{"compound": "Rb2K2BeAs2", "space_group": "R-3m", "method": "HSE06 hybrid DFT", "calculated band gap E_g [eV]": 1.35}
{"compound": "orthorhombic ordered Ba0.5Ca0.5Si2", "space_group": "C2221, No. 20", "method": "SCAN", "remark": "doubtful: it includes the strain energy of another functional's geometry", "mixing energy relative to BaSi2 and CaSi2 in the P4332 structure [meV atom⁻¹]": 12.17}